DFT results

Formula & Space group & System & Theory & Remark & Result \\
\hline
RhAl (rhodium aluminide) & Pm-3m, #221 & Cd diffusion via vacancies, Rh-site species + V_Rh pair, chemical-potential range cut off by elemental precipitation or spontaneous vacancies, stability against other compounds not imposed & PBEsol on r2SCAN geometries & the same calculation in r2SCAN missed its lab check; may not be converged with the cell's size; an upper bound; diffusion in real samples may be far faster & E$_a$ for diffusion, equilibrium c$_v$, Rh-rich 5.20 eV; E$_a$ for diffusion, equilibrium c$_v$, Al-rich 3.26 eV \\
ZrC (zirconium(IV) carbide) & Fm-3m, #225 & Au diffusion via vacancies, Zr-site species + V_Zr pair, chemical-potential range cut off by elemental precipitation or spontaneous vacancies, stability against other compounds not imposed & optB86b-vdW on r2SCAN geometries & the same calculation in r2SCAN missed its lab check; an upper bound; a lower path may be missing; diffusion in real samples may be far faster & E$_a$ for diffusion, equilibrium c$_v$, Zr-rich 9.71 eV; E$_a$ for diffusion, equilibrium c$_v$, C-rich 8.52 eV \\
Ta (elemental tantalum) & Im-3m, #229 & Fe diffusion via vacancies, occupying the Ta lattice site, associated with a missing Ta atom & PBEsol on r2SCAN geometries & the same calculation in r2SCAN missed its lab check on differences between solutes & intrinsic diffusion activation energy (equilibrium vacancies) 4.55 eV; E$_a$ for diffusion at constant c$_v$ 1.27 eV \\
NbSi$_2$ (niobium disilicide) & P6$_2$22, #180 & W diffusion via vacancies, Nb-site species + V_Nb pair, chemical-potential range cut off by elemental precipitation or spontaneous vacancies, stability against other compounds not imposed & RPBE on r2SCAN geometries & the same calculation in r2SCAN missed its lab check; diffusion in real samples may be far faster & E$_a$ for diffusion, equilibrium c$_v$, Nb-rich 8.52 eV; E$_a$ for diffusion, equilibrium c$_v$, Si-rich 6.94 eV \\
Ti$_3$SiC$_2$ (titanium carbosilicide) & P6$_3$/mmc, #194 & La diffusion via vacancies, occupying the Si lattice site, associated with a missing Si atom & optB86b-vdW on r2SCAN geometries & the same calculation in r2SCAN missed its lab check; diffusion in real samples may be far faster & diffusion activation energy at the equilibrium vacancy concentration, bulk Si reference 3.06 eV \\
CuAl2 & I4/mcm & Y migration by the vacancy mechanism, on Al's site, paired with a vacancy of Al, rich limits set by the pure elements or spontaneous vacancies, ignoring other compounds & RPBE on r2SCAN geometries & the same calculation in r2SCAN missed its lab check; an upper bound; diffusion in real samples may be far faster & E$_a$ for diffusion, equilibrium c$_v$, Cu-rich 1.64 eV; E$_a$ for diffusion, equilibrium c$_v$, Al-rich 1.86 eV \\
W$_2$C (tungsten hemicarbide) & P-31m, #162 & Pd diffusion via vacancies, W-site species + V_W pair, chemical-potential range cut off by elemental precipitation or spontaneous vacancies, stability against other compounds not imposed & PBEsol on r2SCAN geometries & the same calculation in r2SCAN missed its lab check; diffusion in real samples may be far faster & E$_a$ for diffusion, equilibrium c$_v$, W-rich 4.63 eV; E$_a$ for diffusion, equilibrium c$_v$, C-rich 4.52 eV \\
RuTi & Pm-3m, #221 & Y diffusion via vacancies, Y_Ru + V_Ru start, lowest-energy pair with Y on the Ti site, rich limits from the elemental phases or spontaneous vacancy formation, competing phases ignored & RPBE on r2SCAN geometries & the same calculation in r2SCAN missed its lab check; a structure wasn't relaxed in its final electronic state; may not be converged with the cell's size; an upper bound; diffusion in real samples may be far faster & E$_a$ for diffusion, equilibrium c$_v$, Ru-rich 5.57 eV; E$_a$ for diffusion, equilibrium c$_v$, Ti-rich 4.08 eV \\
ScAl & Pm-3m & Cd migration by the vacancy mechanism, on Sc's site, paired with a vacancy of Sc, rich limits set by the pure elements or spontaneous vacancies, ignoring other compounds & PBEsol on r2SCAN geometries & the same calculation in r2SCAN missed its lab check; the whole cell distorts, so it may depend on the cell's size; an upper bound; diffusion in real samples may be far faster & E$_a$ for diffusion, equilibrium c$_v$, Sc-rich 2.76 eV; E$_a$ for diffusion, equilibrium c$_v$, Al-rich 1.83 eV \\
NiSi (nickel monosilicide) & Pnma, #62 & Sb diffusion via vacancies, Si sublattice, paired with V_Si, lattice parameters b < a < c, rich limits at the elemental references or the onset of spontaneous vacancy formation, other compounds not considered & RPBE on r2SCAN geometries & the same calculation in r2SCAN missed its lab check; an upper bound; diffusion in real samples may be far faster & E$_a$ for diffusion, equilibrium c$_v$, Ni-rich 1.46 eV; E$_a$ for diffusion, equilibrium c$_v$, Si-rich 2.38 eV \\
MoP & P-6m2 & Cd migration by the vacancy mechanism, on P's site, paired with a vacancy of P, rich limits set by the pure elements or spontaneous vacancies, ignoring other compounds & RPBE on r2SCAN geometries & the same calculation in r2SCAN missed its lab check; diffusion in real samples may be far faster & E$_a$ for diffusion, equilibrium c$_v$, Mo-rich 3.19 eV; E$_a$ for diffusion, equilibrium c$_v$, P-rich 4.45 eV \\
TiAl$_3$ (titanium trialuminide) & I4/mmm, #139 & Cr diffusion via vacancies, Cr_Al + V_Al start, lowest-energy pair with Cr on the Ti site, rich limits from the elemental phases or spontaneous vacancy formation, competing phases ignored & PBEsol on r2SCAN geometries & the same calculation in r2SCAN missed its lab check; an upper bound; diffusion in real samples may be far faster & E$_a$ for diffusion, equilibrium c$_v$, Ti-rich 2.70 eV; E$_a$ for diffusion, equilibrium c$_v$, Al-rich 3.24 eV \\
NiAl (nickel monoaluminide) & Pm-3m, #221 & Sc diffusion via vacancies, Ni-site species + V_Ni pair, chemical-potential range cut off by elemental precipitation or spontaneous vacancies, stability against other compounds not imposed & DFT-r2SCAN & this method missed its lab check; an upper bound; diffusion in real samples may be far faster & E$_a$ for diffusion, equilibrium c$_v$, Ni-rich 3.71 eV; E$_a$ for diffusion, equilibrium c$_v$, Al-rich 2.65 eV \\
OsAl & Pm-3m, #221 & Ag diffusion via vacancies, Al-site species + V_Al pair, chemical-potential range cut off by elemental precipitation or spontaneous vacancies, stability against other compounds not imposed & optB86b-vdW on r2SCAN geometries & the same calculation in r2SCAN missed its lab check; an upper bound; diffusion in real samples may be far faster & E$_a$ for diffusion, equilibrium c$_v$, Os-rich 4.66 eV; E$_a$ for diffusion, equilibrium c$_v$, Al-rich 5.40 eV \\
MoSi$_2$ (moly disilicide) & I4/mmm, #139 & Sc diffusion via vacancies, Mo-site species + V_Mo pair, chemical-potential range cut off by elemental precipitation or spontaneous vacancies, stability against other compounds not imposed & RPBE on r2SCAN geometries & the same calculation in r2SCAN missed its lab check; may not be converged with the cell's size; an upper bound; diffusion in real samples may be far faster & E$_a$ for diffusion, equilibrium c$_v$, Mo-rich 9.20 eV; E$_a$ for diffusion, equilibrium c$_v$, Si-rich 7.82 eV \\
WC (tungsten monocarbide) & P-6m2, #187 & Fe diffusion via vacancies, W-site species + V_W pair, chemical-potential range cut off by elemental precipitation or spontaneous vacancies, stability against other compounds not imposed & RPBE on r2SCAN geometries & the same calculation in r2SCAN missed its lab check; diffusion in real samples may be far faster & E$_a$ for diffusion, equilibrium c$_v$, W-rich 9.44 eV; E$_a$ for diffusion, equilibrium c$_v$, C-rich 9.03 eV \\
Ni$_3$Si (trinickel silicide) & Pm-3m, #221 & Sc diffusion via vacancies, Sc_Ni + V_Ni start, lowest-energy pair with Sc on the Si site, rich limits from the elemental phases or spontaneous vacancy formation, competing phases ignored & optB86b-vdW on r2SCAN geometries & the same calculation in r2SCAN missed its lab check; an upper bound; diffusion in real samples may be far faster & E$_a$ for diffusion, equilibrium c$_v$, Ni-rich 2.28 eV; E$_a$ for diffusion, equilibrium c$_v$, Si-rich 1.68 eV \\
Pd2Si & P-62m & Mo migration by the vacancy mechanism, on Pd's site, paired with a vacancy of Pd, rich limits set by the pure elements or spontaneous vacancies, ignoring other compounds & DFT-r2SCAN & this method missed its lab check; diffusion in real samples may be far faster & E$_a$ for diffusion, equilibrium c$_v$, Pd-rich 2.92 eV; E$_a$ for diffusion, equilibrium c$_v$, Si-rich 1.88 eV \\
RuSi (ruthenium monosilicide) & Pm-3m, #221 & Pt diffusion via vacancies, Ru-site species + V_Ru pair, chemical-potential range cut off by elemental precipitation or spontaneous vacancies, stability against other compounds not imposed & RPBE on r2SCAN geometries & the same calculation in r2SCAN missed its lab check; may not be converged with the cell's size; an upper bound; diffusion in real samples may be far faster & E$_a$ for diffusion, equilibrium c$_v$, Ru-rich 4.42 eV; E$_a$ for diffusion, equilibrium c$_v$, Si-rich 3.95 eV \\
TiSi (titanium monosilicide) & Pnma, #62 & Ru diffusion via vacancies, substituting for Ti, with an Ti vacancy partner, cell setting b < c < a, rich conditions bounded by the elemental phases or by spontaneous vacancy formation, other compounds neglected & DFT-r2SCAN & this method missed its lab check; diffusion in real samples may be far faster & E$_a$ for diffusion, equilibrium c$_v$, Ti-rich 6.21 eV; E$_a$ for diffusion, equilibrium c$_v$, Si-rich 4.60 eV \\
Ti & P63/mmc & Os migration by the vacancy mechanism, on Ti's site, paired with a vacancy of Ti & PBEsol on r2SCAN geometries & the same calculation in r2SCAN missed its lab check on differences between solutes; a lower path may be missing & intrinsic diffusion activation energy (equilibrium vacancies) 2.83 eV; E$_a$ for diffusion at constant c$_v$ 0.61 eV \\
TiAlN$_2$ & I4$_1$/amd, #141 & Ir diffusion via vacancies, ordered compound, not a random alloy, X_N–V_N pair (X = migrating atom) & DFT-r2SCAN & this method missed its lab check; diffusion in real samples may be far faster & activation energy of diffusion with equilibrium vacancies, referenced to N$_2$ 6.57 eV \\
Mo$_3$Al & Pm-3n, #223 & Cr diffusion via vacancies, Mo-site species + V_Mo pair, chemical-potential range cut off by elemental precipitation or spontaneous vacancies, stability against other compounds not imposed & RPBE on r2SCAN geometries & the same calculation in r2SCAN missed its lab check; an upper bound; diffusion in real samples may be far faster & E$_a$ for diffusion, equilibrium c$_v$, Mo-rich 5.96 eV; E$_a$ for diffusion, equilibrium c$_v$, Al-rich 5.65 eV \\
IrSi (iridium monosilicide) & Pnma, #62 & Au diffusion via vacancies, Si sublattice, paired with V_Si, lattice parameters b < a < c, rich limits at the elemental references or the onset of spontaneous vacancy formation, other compounds not considered & PBEsol on r2SCAN geometries & the same calculation in r2SCAN missed its lab check; diffusion in real samples may be far faster & E$_a$ for diffusion, equilibrium c$_v$, Ir-rich 2.76 eV; E$_a$ for diffusion, equilibrium c$_v$, Si-rich 4.22 eV \\
Re & P63/mmc & Pt migration by the vacancy mechanism, on Re's site, paired with a vacancy of Re & RPBE on r2SCAN geometries & the same calculation in r2SCAN missed its lab check on differences between solutes & intrinsic diffusion activation energy (equilibrium vacancies) 5.08 eV; E$_a$ for diffusion at constant c$_v$ 1.95 eV \\
PtAl2 & Fm-3m & Ga migration by the vacancy mechanism, on Al's site, paired with a vacancy of Al, rich limits set by the pure elements or spontaneous vacancies, ignoring other compounds & DFT-r2SCAN & this method missed its lab check; diffusion in real samples may be far faster & E$_a$ for diffusion, equilibrium c$_v$, Pt-rich 1.99 eV; E$_a$ for diffusion, equilibrium c$_v$, Al-rich 3.44 eV \\
Nb (columbium) & Im-3m, #229 & Ag diffusion via vacancies, occupying the Nb lattice site, associated with a missing Nb atom & DFT-r2SCAN & this method missed its lab check on differences between solutes & intrinsic diffusion activation energy (equilibrium vacancies) 3.50 eV; E$_a$ for diffusion at constant c$_v$ 0.71 eV \\
Nb$_2$N (niobium subnitride) & P-31m, #162 & Os diffusion via vacancies, Nb-site species + V_Nb pair, chemical-potential range cut off by elemental precipitation or spontaneous vacancies, stability against other compounds not imposed & DFT-r2SCAN & this method missed its lab check; diffusion in real samples may be far faster & E$_a$ for diffusion, equilibrium c$_v$, Nb-rich 5.46 eV; E$_a$ for diffusion, equilibrium c$_v$, N-rich 3.88 eV \\
TaN (tantalum(III) nitride) & P-62m, #189 & Sn diffusion via vacancies, Ta-site species + V_Ta pair, chemical-potential range cut off by elemental precipitation or spontaneous vacancies, stability against other compounds not imposed & DFT-r2SCAN & this method missed its lab check; may not be converged with the cell's size; diffusion in real samples may be far faster & E$_a$ for diffusion, equilibrium c$_v$, Ta-rich 7.64 eV; E$_a$ for diffusion, equilibrium c$_v$, N-rich 4.94 eV \\
Ti$_2$AlC & P6$_3$/mmc, #194 & Re diffusion via vacancies, occupying the Al lattice site, associated with a missing Al atom & optB86b-vdW on r2SCAN geometries & the same calculation in r2SCAN missed its lab check; diffusion in real samples may be far faster & diffusion activation energy at the equilibrium vacancy concentration, bulk Al reference 3.53 eV \\
Ir (iridium) & Fm-3m, #225 & Bi diffusion via vacancies, occupying the Ir lattice site, associated with a missing Ir atom & optB86b-vdW on r2SCAN geometries & the same calculation in r2SCAN missed its lab check on differences between solutes & intrinsic diffusion activation energy (equilibrium vacancies) 3.53 eV; E$_a$ for diffusion at constant c$_v$ 1.77 eV \\
Mo3Si & Pm-3n & Ca migration by the vacancy mechanism, on Mo's site, paired with a vacancy of Mo, rich limits set by the pure elements or spontaneous vacancies, ignoring other compounds & PBEsol on r2SCAN geometries & the same calculation in r2SCAN missed its lab check; diffusion in real samples may be far faster & E$_a$ for diffusion, equilibrium c$_v$, Mo-rich 4.98 eV; E$_a$ for diffusion, equilibrium c$_v$, Si-rich 4.49 eV \\